compound	space group	system	functional	remark	result
InZnAgTe3 (010)	Cm, no. 8	6.7 Å thick	DFT-PBEsol	-	specific surface energy 0.32 J/m^2
CoCuAl3	R3m	(11-20) surface, 4.1 Å film	EAM (force field)	-	specific surface energy 1.41 J/m^2
RuIr4	R-3m	(10-11) surface, 4.7 Å film	DFT-PBEsol	-	specific surface energy 3.22 J/m^2
ordered CdSe0.625Te0.375	Pm, no. 6	-	DFT-r2SCAN	-	unit-cell edge length a 7.267 Å; lattice parameter b 4.449 Å; cell parameter along the c axis 15.41 Å
Rh3W	P63/mmc, no. 194	Sr on the Rh site, 8.33% Sr doping	DFT-r2SCAN	-	unit-cell edge length a 5.633 Å; cell parameter along the c axis 4.413 Å; mean dopant–neighbour distance over the 12 closest atoms 2.869 Å; volumetric strain based on volume per atom 6.843 %
IrMn2Si	F-43m, no. 216	-	DFT-r2SCAN	doubtful	frequency of the lowest Γ-point optical mode (negative values denote imaginary frequencies) 153.2 cm-1
In2Cd3O6	R3m, no. 160	Ga on the In site (5-fold site), 1/6 substitution	DFT-r2SCAN	-	unit-cell edge length a 3.510 Å; cell parameter along the c axis 45.17 Å; mean dopant–neighbour distance over the 5 closest atoms 1.931 Å; volumetric strain based on volume per atom -2.440 %
Au2Yb (110)	I4/mmm, no. 139	10.3 Å thick	DFT-HSE06	doubtful	N(E) within ~0.2 eV of E_F 0.294 states/eV per atom
MnCa5Se6	C2/m, no. 12	neutral Ca-site vacancy (site 1 of 3), 36-atom cell, μ_i = μ_i(pure element)	r2SCAN+rVV10	doubtful: it includes the strain energy of another functional's geometry	ΔE_f 6.24 eV
CaS2	Immm, no. 71	-	MACE-MPA-0 (machine-learned potential)	-	cell volume per atom 23.7 Å³/atom
TaCoNiSi3	R3m	-	MACE-MPA-0 (machine-learned potential)	-	isotropic shear modulus μ (Hill approximation) 55.44 GPa; Hill-averaged Young's modulus 150.6 GPa; C11 240.8 GPa; C12 125.3 GPa; C13 148.0 GPa; C33 277.1 GPa
Ta2V3Ni	R-3m	neutral Ta-on-Ni antisite, 24-atom cell	DFT-r2SCAN	-	average nearest-neighbor outward relaxation at the defect site 0.065 Å; maximum host-atom displacement 0.066 Å